DFT results

monoclinic Ta₅VC₆ (space group C2/m) / PBEsol / net magnetic moment: 0.00 μB/atom
Bi4V2O11 (space group P21/c), Pd on Bi's site / r2SCAN, against HSE06's band edges / defect's donor level, below the conduction-band bottom: 2.37 eV / defect's acceptor level, above the valence-band top: 1.35 eV / defect's deepest level, from the nearer band edge: 1.35 eV
Er3PdSn3 (space group C2/m), (20-1) surface / r2SCAN / surface energy: 0.87 J/m2
rhombohedral Cu₆Ge(0001) slab (space group R3̄) / r2SCAN / work function: 4.85 eV
cubic MgHfCo₄(111) slab (space group F4̄3m) / r2SCAN / surface energy: 2.19 J/m2
triclinic Sr₅La₅CuNi₄O₂₀ (space group P1) / r2SCAN / bulk modulus: 150 GPa
monoclinic LaZnAl (space group C2/m) / r2SCAN / net magnetic moment: 0.00 μB/atom
triclinic NaCa₂GeO₄F (space group P1) / HSE06 / formation energy: -2.67 eV/atom
orthorhombic La₃InTe₆ (space group Pnnm) / r2SCAN+rVV10 / bulk modulus: 51 GPa
orthorhombic ordered CdTe₀.₇₅Se₀.₂₅ (space group Pmm2) / HSE06 / complexity factor of the holes in HSE06: 1.0 / hole mass in HSE06, in the lightest direction: 0.28 mₑ / hole mass in HSE06, in the heaviest direction: 1.00 mₑ / least vertical distance from the holes' band to the next, near its edge, in HSE06: 0.03 eV / assured complexity factor of the holes in HSE06: 1.0 / assured density-of-states mass of the holes in HSE06: 0.48 mₑ
monoclinic TiS₃ (space group P2₁/m) / r2SCAN+D4 / formation energy: -1.16 eV/atom
rhombohedral MnZrO₃(101̄7) slab (space group R3̄) / r2SCAN+U / surface energy: 0.88 J/m2
Ba8Sr8ThTi15O48 (space group Imm2) / r2SCANh / formation energy: -3.44 eV/atom
rhombohedral CaTiO₃(112̄0) slab (space group R3̄) / r2SCAN / surface energy: 0.97 J/m2
double perovskite Sr₂ScNbO₆(001) slab (space group P2₁/c) / r2SCAN (remark: from the mean of two faces 1.9 eV apart; about 1.5 eV more on a face of like energy) / semilocal electron affinity: 1.65 eV / semilocal ionisation energy: 5.24 eV
orthorhombic LiPd₃Si₂ (space group Imm2) / r2SCAN / density: 6.73 g/cm³ / energy above competing phases: -9 meV/atom / cohesive energy: 4.51 eV/atom / states at Fermi level: 0.21 per eV per atom
tetragonal ZnGa₂TiN₄ (space group I4̄2m) / r2SCAN+rVV10 / density: 5.53 g/cm³ / energy above competing phases: 41 meV/atom / cohesive energy: 4.85 eV/atom
orthorhombic BiTa₂O₆F(110) slab (space group Imma) / r2SCAN+rVV10 (remark: the crystal distorts in a learned potential) / semilocal electron affinity: 4.53 eV / semilocal ionisation energy: 7.36 eV
monoclinic Sr₄FeO₆ (space group C2/c) / r2SCAN / bulk modulus: 97 GPa
Sr2MgTeO6 (space group I4/m) / r2SCAN / net magnetic moment: 0.00 μB/atom
quadruple perovskite LaCu₃Cr₄O₁₂ / r2SCAN / calculated band gap: 0.37 eV
Sc24In7AsS48 (space group R3) / r2SCANh / volume: 21.3 Å³/atom
orthorhombic HgSn₃SbP (space group Imm2) / r2SCAN+rVV10 / net magnetic moment: 0.00 μB/atom
hexagonal Sr₇Au₃ (space group P6₃mc), neutral Sr vacancy, strontium-rich environment / r2SCAN / formation energy: 1.11 eV
hexagonal Nb₃Se₄(101̄0) slab (space group P6₃/m) / r2SCAN / surface energy: 0.63 J/m2
tetragonal La₂MoO₆ (space group I4̄2m) / r2SCAN+rVV10 / density: 5.29 g/cm³ / energy above competing phases: 99 meV/atom / cohesive energy: 6.63 eV/atom
tetragonal perovskite SrSnO₃ / HSE06 / calculated band gap: 3.57 eV; vs experiment: SrSnO3 (orthorhombic, Pnma): optical gap = 3.88 eV (powder, UV-Vis reflectance)
RhPt7 (space group Fm-3m) / r2SCAN / bulk modulus: 256 GPa
tetragonal MnIr₂ (space group I4/mmm) / r2SCAN / shear modulus: 164 GPa / Young's modulus: 397 GPa
tetragonal In₁₁Sn₄ (space group P4₂/mnm) / r2SCAN / formation energy: 0.09 eV/atom
monoclinic Cd₂Sn₂Sb₃N (space group C2) / r2SCAN+rVV10 / net magnetic moment: 0.00 μB/atom
rhombohedral K₂Sn₂O₃ / a fit to the RPA's screening (on r2SCAN's bands) / inverse range of the screening: 1.19 Å⁻¹